Calculated properties

| Formula | Space group | Functional | Volume after relaxation with a machine-learning interatomic potential instead of DFT [Å3/atom] | Energy of formation ΔE_f from a machine-learned interatomic potential at the geometry optimized with that potential rather than DFT [eV per atom] | ΔE_MLIP vs. competing phases (MLIP-relaxed, not DFT-relaxed) [meV per atom] |
|---|---|---|---|---|---|
| Pd3In2 | R-3m | a learned potential, on a structure that the potential relaxed and DFT didn't | 18.08 | -0.565 | 71 |